First-principles data

With LAK on r²SCAN geometries, we obtain for N-doped 3C-SiC (F-43m, 7.6×10²⁰ cm⁻³, 1.56% of Si sites substituted) (periodic array of neutral dopants, at the undoped r2SCAN lattice, site symmetry 3m, no spin-orbit coupling) (remark: not checked against measurements; other states lie between the host-like edges) a theoretical doping-induced band gap change between the host-like band edges of 0.048 eV. With LAK on r²SCAN+rVV10 geometries, we obtain for W-site-doped 2H-WSe2 (P63/mmc) with an atomic ratio Ta/(W + Ta) of 2% (3.2×10²⁰ cm⁻³) (bulk layered crystal, periodic array of neutral dopants, at the undoped r2SCAN+rVV10 lattice, no spin-orbit coupling) (remark: the same calculation in HSE06 missed its lab check) a theoretical doping-induced band gap change between the host-like band edges of -0.028 eV. With DFT (r2SCAN), we obtain for InAs (F-43m) at a substitutional Sn doping level of 5.6×10²⁰ cm⁻³ (In-site dopant fraction x = 3.12%) (periodic array of neutral dopants, at the undoped r2SCAN+rVV10 lattice, no spin-orbit coupling) (remark: the same calculation in HSE06 missed its lab check) a theoretical doping-induced band gap change between the host-like band edges of -0.053 eV. Calculations on InP (F-43m) at a substitutional C doping level of 6.1×10²⁰ cm⁻³ (In-site dopant fraction x = 3.12%) (periodic array of neutral dopants, at the undoped r2SCAN+rVV10 lattice, site symmetry 3m, no spin-orbit coupling) with DFT (r2SCAN) (remark: not checked against measurements; another form is close in energy, and other methods may prefer it; other states lie between the host-like edges) yield a theoretical doping-induced band gap change between the host-like band edges of -0.308 eV. Calculations on W-site-doped 2H-WS2 (P63/mmc) with an atomic ratio Ta/(W + Ta) of 4.17% (7.7×10²⁰ cm⁻³) (bulk layered crystal, periodic array of neutral dopants, at the undoped r2SCAN+rVV10 lattice, no spin-orbit coupling) with LAK on r²SCAN+rVV10 geometries (remark: the same calculation in HSE06 missed its lab check) yield a theoretical doping-induced band gap change between the host-like band edges of -0.052 eV. With DFT (r2SCAN), we obtain for Nb-substituted beta-Ga2O3 (C2/m, Ga-site fraction 2.5%, dopant concentration 9.5×10²⁰ cm⁻³) (periodic array of neutral dopants, site beside 6 O, at the undoped r2SCAN lattice, site symmetry m, no spin-orbit coupling) (remark: the same calculation in HSE06 missed its lab check; dopant states pin the Fermi level, so the carrier count is an estimate) a theoretical doping-induced band gap change between the host-like band edges of 0.096 eV. With HSE06 on r²SCAN geometries, we obtain for SiGe (F-43m) with Ga on 3.12% of the Si sites (7.3×10²⁰ cm⁻³) (ordered alloy, periodic array of neutral dopants, at the undoped r2SCAN lattice, no spin-orbit coupling) (remark: this method missed its lab check) a theoretical doping-induced band gap change between the host-like band edges of -0.081 eV. Calculations on the F-43m phase of GaAs with C-for-As substitution at 6.25% of the As positions (doping level 1.4×10²¹ cm⁻³) (periodic array of neutral dopants, at the undoped r2SCAN lattice, no spin-orbit coupling) with TASK on r²SCAN geometries (remark: the same calculation in HSE06 missed its lab check) yield a theoretical doping-induced band gap change between the host-like band edges of -0.269 eV. With TASK on r²SCAN geometries, we obtain for aluminum-doped R3m InGaZnO4 with a dopant concentration of 3.1×10²¹ cm⁻³ (25% of the gallium sites) (crystal with Ga and Zn in separate layers, periodic array of neutral dopants, at the undoped r2SCAN lattice, no spin-orbit coupling) (remark: the same calculation in HSE06 missed its lab check) a theoretical doping-induced band gap change between the host-like band edges of 0.162 eV. With TASK on r²SCAN geometries, we obtain for 4H-SiC (P63mc) with Ga on 1.56% of the C sites (7.6×10²⁰ cm⁻³) (periodic array of neutral dopants, site beside 4 Si (hexagonal), at the undoped r2SCAN lattice, site symmetry 3m, no spin-orbit coupling) (remark: not checked against measurements; another form is close in energy, and other methods may prefer it) a theoretical doping-induced band gap change between the host-like band edges of 0.127 eV. With LAK on r²SCAN geometries, we obtain for GaN (P63mc) with Mg on 2.08% of the Ga sites (9.2×10²⁰ cm⁻³) (periodic array of neutral dopants, at the undoped r2SCAN lattice, no spin-orbit coupling) (remark: the same calculation in HSE06 missed its lab check) a theoretical doping-induced band gap change between the host-like band edges of 0.029 eV. Calculations on Si3Ge (space group P-4m2) with 12.5% of the Ge atoms replaced by Bi (1.5×10²¹ cm⁻³) (ordered alloy, periodic array of neutral dopants, at the undoped r2SCAN lattice, no spin-orbit coupling) with TASK on r²SCAN geometries (remark: the same calculation in HSE06 missed its lab check) yield a theoretical doping-induced band gap change between the host-like band edges of -0.412 eV. With TASK on r²SCAN geometries, we obtain for 4H-SiC (P63mc) with Ge on 2.08% of the Si sites (1.0×10²¹ cm⁻³) (periodic array of neutral dopants, site beside 4 C (hexagonal), at the undoped r2SCAN lattice, site symmetry 3m, no spin-orbit coupling) (remark: the same calculation in HSE06 missed its lab check; another form is close in energy, and other methods may prefer it) a theoretical doping-induced band gap change between the host-like band edges of 0.012 eV. With LAK on r²SCAN geometries, we obtain for Si3Ge (P-4m2) with B on 6.25% of the Ge sites (7.5×10²⁰ cm⁻³) (ordered alloy, periodic array of neutral dopants, at the undoped r2SCAN lattice, no spin-orbit coupling) (remark: the same calculation in HSE06 missed its lab check) a theoretical doping-induced band gap change between the host-like band edges of 0.009 eV. With TASK on r²SCAN geometries, we obtain for heavily doped Si (Fd-3m) with B substituting for 0.463% of the host atoms (2.3×10²⁰ cm⁻³) (periodic array of neutral dopants, at the undoped r2SCAN lattice, no spin-orbit coupling) (remark: the same calculation in HSE06 missed its lab check) a theoretical doping-induced band gap change between the host-like band edges of -0.011 eV. Calculations on the R3m phase of InGaZnO4 with zirconium impurities occupying 6.25% of the zinc lattice sites (7.7×10²⁰ per cm³) (crystal with Ga and Zn in separate layers, periodic array of neutral dopants, at the undoped r2SCAN lattice, no spin-orbit coupling) with LAK on r²SCAN geometries (remark: the same calculation in HSE06 missed its lab check) yield a theoretical doping-induced band gap change between the host-like band edges of 0.064 eV. Calculations on SnO2:Ta (P42/mnm, 6.25% of the Sn sublattice, [Ta] = 1.7×10²¹ cm⁻³) (periodic array of neutral dopants, at the undoped r2SCAN lattice, no spin-orbit coupling) with LAK on r²SCAN geometries (remark: the same calculation in HSE06 missed its lab check; dopant states pin the Fermi level, so the carrier count is an estimate) yield a theoretical doping-induced band gap change between the host-like band edges of 0.168 eV. Calculations on Si-substituted Ge (Fd-3m, dopant site fraction 3.12%, dopant density 1.4×10²¹ cm⁻³) (periodic array of neutral dopants, at the undoped r2SCAN lattice, no spin-orbit coupling, conduction band edge taken at L) with TASK on r²SCAN geometries (remark: the same calculation in HSE06 missed its lab check; the band edge that is followed isn't the host's outermost in this method) yield a theoretical doping-induced band gap change between the host-like band edges of 0.028 eV. With DFT (r2SCAN), we obtain for Ia-3 In2O3 containing 1.9×10²¹ Hf atoms/cm³ in place of 6.25% of the In atoms (periodic array of neutral dopants, site beside 6 O, at the undoped r2SCAN lattice, site symmetry 2, no spin-orbit coupling) (remark: the same calculation in HSE06 missed its lab check; another form is close in energy, and other methods may prefer it) a theoretical doping-induced band gap change between the host-like band edges of 0.174 eV. Calculations on GaAs (F-43m) with N on 1.56% of the As sites (3.4×10²⁰ cm⁻³) (periodic array of neutral dopants, at the undoped r2SCAN lattice, no spin-orbit coupling) with DFT (r2SCAN) (remark: the same calculation in HSE06 missed its lab check) yield a theoretical doping-induced band gap change between the host-like band edges of -0.406 eV. With LAK on r²SCAN geometries, we obtain for β-Ga2O3 (C2/m) with Y on 4.17% of the Ga sites (1.6×10²¹ cm⁻³) (periodic array of neutral dopants, site beside 6 O, at the undoped r2SCAN lattice, site symmetry m, no spin-orbit coupling) (remark: the same calculation in HSE06 missed its lab check) a theoretical doping-induced band gap change between the host-like band edges of 0.170 eV. Calculations on S-site-doped 2H-WS2 (P63/mmc) with an atomic ratio P/(S + P) of 2.08% (7.7×10²⁰ cm⁻³) (bulk layered crystal, periodic array of neutral dopants, at the undoped r2SCAN+rVV10 lattice, no spin-orbit coupling) with HSE06 on r²SCAN+rVV10 geometries (remark: this method missed its lab check) yield a theoretical doping-induced band gap change between the host-like band edges of -0.134 eV. With TASK on r²SCAN geometries, we obtain for heavily nitrogen-doped 3C-SiC (F-43m, doping concentration 1.5×10²¹ cm⁻³, 3.12% C-site substitution) (periodic array of neutral dopants, at the undoped r2SCAN lattice, no spin-orbit coupling) (remark: the same calculation in HSE06 missed its lab check) a theoretical doping-induced band gap change between the host-like band edges of -0.012 eV. Calculations on GaN (P63mc) with Mg on 6.25% of the Ga sites (2.7×10²¹ cm⁻³) (periodic array of neutral dopants, at the undoped r2SCAN lattice, no spin-orbit coupling) with LAK on r²SCAN geometries (remark: the same calculation in HSE06 missed its lab check) yield a theoretical doping-induced band gap change between the host-like band edges of 0.077 eV. With TASK on r²SCAN geometries, we obtain for the F-43m phase of SiGe with B-for-Ge substitution at 6.25% of the Ge positions (doping level 1.5×10²¹ cm⁻³) (ordered alloy, periodic array of neutral dopants, at the undoped r2SCAN lattice, no spin-orbit coupling) (remark: the same calculation in HSE06 missed its lab check) a theoretical doping-induced band gap change between the host-like band edges of -0.053 eV. Calculations on heavily scandium-doped β-Ga2O3 (C2/m) with dopants occupying 4.17% of the gallium sites (1.6×10²¹ atoms/cm³) (periodic array of neutral dopants, site beside 6 O, at the undoped r2SCAN lattice, site symmetry m, no spin-orbit coupling) with DFT (r2SCAN) (remark: the same calculation in HSE06 missed its lab check) yield a theoretical doping-induced band gap change between the host-like band edges of 0.159 eV. With TASK on r²SCAN geometries, we obtain for Si3Ge (P-4m2) with Ga on 12.5% of the Ge sites (1.5×10²¹ cm⁻³) (ordered alloy, periodic array of neutral dopants, at the undoped r2SCAN lattice, no spin-orbit coupling) (remark: the same calculation in HSE06 missed its lab check) a theoretical doping-induced band gap change between the host-like band edges of -0.073 eV. Calculations on Bi-substituted Si (Fd-3m, dopant site fraction 3.12%, dopant density 1.5×10²¹ cm⁻³) (periodic array of neutral dopants, at the undoped r2SCAN lattice, no spin-orbit coupling) with TASK on r²SCAN geometries (remark: the same calculation in HSE06 missed its lab check) yield a theoretical doping-induced band gap change between the host-like band edges of -0.171 eV. With LAK on r²SCAN geometries, we obtain for InAs (F-43m) at a substitutional C doping level of 6.6×10²⁰ cm⁻³ (As-site dopant fraction x = 3.7%) (periodic array of neutral dopants, at the undoped r2SCAN+rVV10 lattice, no spin-orbit coupling) (remark: the same calculation in HSE06 missed its lab check) a theoretical doping-induced band gap change between the host-like band edges of -0.140 eV. Calculations on the R3m phase of InGaZnO4 with zirconium impurities occupying 4% of the gallium lattice sites (4.9×10²⁰ per cm³) (crystal with Ga and Zn in separate layers, periodic array of neutral dopants, at the undoped r2SCAN lattice, no spin-orbit coupling) with DFT (r2SCAN) (remark: the same calculation in HSE06 missed its lab check) yield a theoretical doping-induced band gap change between the host-like band edges of 0.036 eV. With HSE06 on r²SCAN geometries, we obtain for heavily tungsten-doped β-Ga2O3 (C2/m) with dopants occupying 8.33% of the gallium sites (3.2×10²¹ atoms/cm³) (periodic array of neutral dopants, site beside 6 O, at the undoped r2SCAN lattice, site symmetry m, no spin-orbit coupling) (remark: this method missed its lab check; other states lie between the host-like edges) a theoretical doping-induced band gap change between the host-like band edges of 0.304 eV. With DFT (r2SCAN), we obtain for Si3Ge (P-4m2) doped with carbon to 7.5×10²⁰ cm⁻³ (6.25% of the germanium sites) (ordered alloy, periodic array of neutral dopants, at the undoped r2SCAN lattice, no spin-orbit coupling) (remark: the same calculation in HSE06 missed its lab check) a theoretical doping-induced band gap change between the host-like band edges of 0.033 eV.